First-principles data

At the r2SCAN level, Zn2MnO3 (space group Pmc21, orthorhombic) shows a density of 5.30 g/cm³, a decomposition energy (negative if stable) of 17 meV/atom and an energy of cohesion of 4.16 eV atom⁻¹.

According to r2SCAN+rVV10 with HSE06 band edges, a film of cubic BaSnO3(100) on monoclinic AlNbO4(001) has a valence-band edge of the film above that of the substrate of 1.00 eV and a conduction-band edge of the film above that of the substrate of -1.53 eV.

According to r2SCAN, the ZrO2/Ir3Ni interface (remark: a learned potential made the glass) has a work function of the separated electrode of 4.96 eV and an unrelaxed W_sep of 1.92 J/m2.

At the r2SCAN+rVV10 level, F-43m AlSb(110) on F-43m ZnSe(100) shows a work of separation of 0.892 J/m2, a shortest interatomic distance across the interface of 2.38 Å and an interfacial dipole energy of -1.14 eV.

According to r2SCAN+rVV10 with HSE06 band edges, F-43m ZnSe(110) on C2 BaTi2O5(10-1) has a valence-band edge of the film above that of the substrate of 1.91 eV and a conduction-band edge of the film above that of the substrate of 0.679 eV.

According to r2SCAN+rVV10 with HSE06 band edges, fcc Pt(100) on cubic LiI(100) (remark: this method failed a lab check: a barrier's change between two metals on one substrate) has an electron Schottky barrier of 2.70 eV and a hole Schottky barrier of 2.26 eV.

At the r2SCAN+rVV10 with HSE06 band edges level, P42/mnm MgF2(101) on P42/mnm TiO2(101), fit 3 shows a valence-band edge of the film above that of the substrate of -2.98 eV and a conduction-band edge of the film above that of the substrate of 3.27 eV.

At the r2SCAN with HSE06 band edges level, Ca3Au on amorphous HfO2 (remark: a learned potential made the glass; doubtful) shows a hole Schottky barrier of 4.60 eV.

At the r2SCAN+rVV10 level, P63/mmc Cd(0001) on Fm-3m K2Te(110), fit 2 (remark: this method failed a lab check: work of separation) shows a work of separation of 0.476 J/m2.

At the r2SCAN+rVV10 level, the body-centered tetragonal In(110)/4H SiC(10-10) interface, lattice match 2 shows a shortest interatomic distance across the interface of 2.24 Å and an interfacial dipole energy of -0.898 eV.

According to HSE06 with spin–orbit coupling, In0.5625Ga0.4375As/Al0.625Ga0.375As0.125Sb0.875 on InP(001) has a conduction-band edge of the second layer above that of the first layer of 0.936 eV, a valence-band edge of the first layer above that of the second layer of -0.482 eV, a theoretical band gap Eg of the first layer of 0.601 eV and a theoretical band gap Eg of the second layer of 1.05 eV.

At the HSE06 level, Mg(BF4)2 (magnesium tetrafluoroborate) (space group P4/nnc, tetragonal) shows a theoretical bandgap of 10.43 eV.

According to r2SCAN+rVV10, the α-Al(100)/perovskite KTaO3(100) interface (remark: this method failed a lab check: work of separation) has a work of separation of 0.601 J/m2.

According to r2SCAN+rVV10, the hcp Os(0001)/fcc Cu(111) interface has a work of separation of 4.36 J/m2, a shortest interatomic distance across the interface of 2.46 Å and a work function of the film minus that of the substrate of 0.384 eV.

According to r2SCAN+rVV10, the tetragonal KAlF4(001)/hexagonal ZnO(10-10) interface has a work of separation of 0.414 J/m2, a shortest interatomic distance across the interface of 2.52 Å and an interfacial dipole energy of -1.43 eV.

According to r2SCAN+rVV10, the cubic Na2Se(110)/cubic Mg2Sn(110) interface, lattice match 3 has a work of separation of 1.07 J/m2, a shortest interatomic distance across the interface of 2.84 Å and an interfacial dipole energy of -1.78 eV.